A thin film exposing the (001) face of CoNi2Al2 (~7 Å thick, indexed on the ordered crystal's axes, outermost Ni replaced by Ag) was studied in BLYP, where its DOS within ~0.2 eV of EF equals 0.421 states/eV per atom, its spin polarisation in the vicinity of the Fermi level equals 28.66 % and its largest local magnetic moment (spin contribution) equals 0.240 μ_B.